EuTiF6 in Fm-3m by r2SCAN meta-GGA -> E_f -3.89 eV/atom
MnHAsO3 in C2/m by r2SCAN+U -> E_f -1.50 eV/atom